MoTeSe (P63mc) was studied in LDA, where its volume per atom equals 21.6 Å^3/atom.
TaNbN2 (P-6m2) was studied in LDA, where its E_form equals -1.58 eV/atom.
A two-dimensional (2D) nanosheet of cadmium(II) fluoride (two layers, parallel, F over a deeper F) was studied in HSE06, where its conduction band minimum below the vacuum level equals 4.86 eV.
Within revPBE+D3(BJ), monoclinic O6SSeSr2 (Pm) (1 + 1 superlattice) (remark: doubtful) is found to have an average electron effective mass of 0.94 m0.
Within PBE+D3(BJ), a two-dimensional (2D) nanosheet of NiPtSe2 (two layers, turned 180°, Se over Ni) (remark: doubtful) is found to have a work function φ of 5.02 eV.
Within rev-vdW-DF2, a two-dimensional (2D) nanosheet of cadmium(II) chloride (two layers, turned 180°, Cl over Cl) is found to have a conduction band minimum below the vacuum level of 4.50 eV.
Within PBE+D3(BJ), a sheet of GaS (two layers, parallel, S over S) is found to have an ionization potential of 6.10 eV.
orthorhombic AlGaInN3 (Pmm2) (1 + 1 superlattice) was studied in PBE, where its mean bond length at the Al site for 4-fold coordination equals 1.920 Å.
orthorhombic GeSiTiV (Pmmm) (2 + 2 superlattice) was studied in PET-OMat-S (machine-learned potential), where its E_form equals -0.35 eV/atom.
anti-ThCr2Si2-type BiLa2O2 was studied in r2SCAN, where its E_form equals -2.98 eV/atom.
Within LDA, a two-dimensional (2D) nanosheet of tungsten disulphide (two layers, parallel, S over W) (remark: doubtful) is found to have a conduction band minimum below the vacuum level of 4.16 eV.
monoclinic Al3As2Ga3P2Sb2 (Pc) (2 + 2 superlattice) was studied in PET-MAD-S 1.6 (machine-learned potential), where its E_form equals -0.43 eV/atom.
Within PBE, Pt2SeSTe2 (P3m1) (1 + 1 superlattice) (remark: doubtful: it includes the strain energy of another functional's geometry) is found to have an E_form of -0.29 eV/atom.
orthorhombic CoMnNi2Pd2Pt2 (Pmmm) (1 + 1 superlattice) was studied in PET-OMat-S (machine-learned potential), where its E_form equals -0.13 eV/atom.
SrZnF4 (P4/mmm) was studied in PBEsol+D3(BJ), where its calculated band-gap energy equals 4.23 eV.
Within HSE06, a sheet of InSe is found to have an ionization potential of 6.51 eV.
Within PET-OMat-S (machine-learned potential), monoclinic ordered Zr0.5Ti0.5Si0.5Ge0.5 (P2_1) (2 + 2 superlattice) is found to have a volume per atom of 17.0 Å^3/atom.
CoPd (P-6m2) was studied in PBE, where its volume per atom equals 13.4 Å^3/atom.
Within PBE, orthorhombic HfNZr (Cmmm) (1 + 1 superlattice) is found to have a mean density of states in a window of roughly ±0.4 eV centred on EF of 0.456 states/eV per atom.
orthorhombic Fe3MnNi2Pt2 (Amm2) was studied in PBE, where its net magnetic moment μ equals 1.69 μB/atom.
rhombohedral RbS2Se2TlYb2 (R3m) (1 + 1 superlattice) was studied in MACE-MPA-0 (machine-learned potential), where its elastic tensor component C44 equals 7.96 GPa.
LiAgTa2O6 (R-3) (2 + 2 superlattice) was studied in MACE-MPA-0 (machine-learned potential), where its volume per atom equals 11.8 Å^3/atom.
A two-dimensional (2D) nanosheet of AsCd2I (two layers, turned 180°, I over As) was studied in PBE+D3(BJ) (remark: doubtful), where its conduction band minimum below the vacuum level equals 4.00 eV.
trigonal AgAuNi2Pd2Sn2 (P3m1) (1 + 1 superlattice) was studied in PBEsol, where its E_form equals -0.01 eV/atom.